DFT results

Q: What does binary-encounter-Bethe (BEB) theory on Hartree-Fock orbitals with an ωB97M-V threshold give for gaseous CCl2Br2 (name: dibromodichloromethane) (remark: not checked against measurements)?
A: The peak electron-impact TICS is 15.1 Å² and the electron energy E_max at peak ionization cross section is 68 eV.

Task: estimate the r²SCAN result for an In atom (bonded to 5 O; to 6 O without the defect; 3.30 Å from the defect) at an O vacancy (charge 0; the missing O was bonded to 2 In and 1 Ga; nearest metals Ga at 1.5 Å, In at 1.8 Å, Zn at 3.2 Å, In at 3.3 Å and Zn at 3.4 Å) in amorphous phase of In-Ga-Zn-O with 5:1:6 cation stoichiometry (remark: not checked against measurements; a learned potential made the glass; includes a lasting rearrangement of the glass; with the core hole its sign may differ).
Answer: initial-state In 1s core-level binding energy shift relative to the In average in the defect-free film 0.16 eV and initial-state chemical shift of the In 1s XPS binding energy from the same atom's defect-free value -0.37 eV

Task: estimate the LAK on r2SCAN geometries result for an O atom (neighbours Ga at 1.81 Å (which has 3 O), In at 2.11 Å (6 O), In at 2.15 Å (6 O); 3.21 Å from the defect) at an O vacancy (charge +1; the missing O was bonded to 2 In and 1 Ga; nearest metals Ga at 2.0 Å, In at 2.3 Å, In at 2.7 Å, Zn at 3.6 Å and Ga at 3.8 Å) in amorphous phase of In-Ga-Zn-O with 10:1:1 cation stoichiometry (remark: not checked against measurements; a learned potential made the glass; this form is never the stable one in HSE06).
Answer: isotropic ¹⁷O hyperfine constant a_iso -57.6 MHz, principal ¹⁷O HFCC (smallest in magnitude) -44.9 MHz, ¹⁷O HFC tensor principal value of intermediate magnitude -45.4 MHz and principal ¹⁷O hyperfine coupling constant of largest magnitude -82.4 MHz

Q: What does ωB97M-V/SMD//B3LYP-D4 give for the first transition state in the aqueous cleavage of the Ge-O bond of Ge(OH)3-OGe(OH)3 (a cluster model of GeO2) by acetic acid (3 further explicit waters, etchant at 1 mol/L, associative path; at this point: Ge-O forms)?
A: The Wiberg bond order between the central Ge and the leaving O is 0.74, the charge of the central Ge in Knizia's intrinsic atomic orbital scheme is 1.76 e, the leaving-oxygen IAO charge is -0.94 e and the Wiberg bond index of the forming Ge–O bond is 0.08.

Task: estimate the B2GP-PLYP-D3(BJ)//ωB97X-D3(BJ) result for electron capture by gaseous Mo(O2CH)3 with loss of O2CH and rearrangement of the resulting Mo(O2CH)2⁻ ion (remark: not checked against measurements; a ground state's spin is unsure).
Answer: thermochemical threshold at 0 K 3.63 eV

Task: estimate the optB88-vdW//rev-vdW-DF2 result for the reaction Rh(hfac)(CO)2(g) + 4 H2(g) → Rh(s) + 3/2 CF3CHO(g) + 5/2 CO(g) + 3/2 CH4(g) + 3/2 HF(g) (hfac: hexafluoroacetylacetonate) (remark: this method missed its lab check, putting depositions too far uphill).
Answer: electronic energy change of the reaction, ΔE 0.02 eV, ΔG_rxn (200 °C, each gas at 1 bar) -1.64 eV, ΔG_rxn (300 °C, each gas at 1 bar) -2.06 eV and ΔG_rxn (400 °C, each gas at 1 bar) -2.46 eV

Task: estimate the r2SCAN+rVV10 result for one W adatom at the A step of Al(111), the step with a square microfacet (remark: this method missed its lab check on barriers; the search for paths was incomplete; the adatom is metastable, as it's lower once it enters or rearranges the surface; it may sink or react before it hops; a saddle lies slightly off the traced path).
Answer: Ea for hopping on the upper terrace 0.168 eV and energy barrier for hops parallel to the step, at its lower edge 0.737 eV

Q: What does rev-vdW-DF2//r2SCAN+rVV10 give for the reaction SiH3Cl(g) → SiH2Cl* + H* (dissociative adsorption) at neighbouring atoms of two dimers in one row (bare Si and bare Si) on clean Si(001) 2×1 (A = 2.36 nm² per surface cell) (remark: not checked against measurements; the path was followed in a higher electronic state)?
A: The energy of reaction, from isolated reactants to product is -1.87 eV.

Task: estimate the rev-vdW-DF2 result for Ir(acac)2 adsorbed on Al/Ir-terminated IrAl(110) (acac: acetylacetonate) (remark: this method missed its lab check).
Answer: ΔEf [Ir(s), CH4(g), H2O(g), H2(g) reference] 9.70 eV

Task: estimate the r2SCAN+rVV10 result for ZrO2:Sr (Pca2₁, 3.12% cation-site substitution, 1.56% of O sites vacant for charge balance) (single-domain (111) epitaxial film at -2% in-plane biaxial strain, single Zr31SrO63 SQS, 1 ∥ long axis, 3 ∥ polarization defined relative to the fluorite phase) (remark: not checked against measurements).
Answer: stiffness tensor element c44 87 GPa, stiffness tensor element c55 90 GPa and stiffness tensor element c66 121 GPa

Task: estimate the BEEF-vdW on rescaled rev-vdW-DF2 geometries result for W in place of one Zr atom 4.6 Å below the Si-terminated ZrSi2(021) surface (axes c < a < b) (remark: the same calculation in rev-vdW-DF2 missed its lab check on pure metals).
Answer: substitution energy of W for Zr relative to bulk W and bulk Zr 2.28 eV

Q: What does PBEsol + Landauer transport give for the asymmetric (-5 -3 4)/(-3 2 1) grain boundary (misorientation 31°) in θ-CuAl2 decorated with O interstitials (ML-potential energy ranking 3 of 88 (1 = lowest energy), solute loading 0.91 atoms per nm²) (remark: the same calculation in r2SCAN missed its lab check on pure metals' clean boundaries)?
A: The additional specific resistance due to the solute is 0.075 fΩ m², the specific resistance (resistance × area) is 1.01 fΩ m², the R̄ (incident from (-5 -3 4) grain) is 50.4 %, the R̄ (incident from (-3 2 1) grain) is 48.8 % and the areal Landauer conductance is 0.4932 ×10¹⁵ S/m².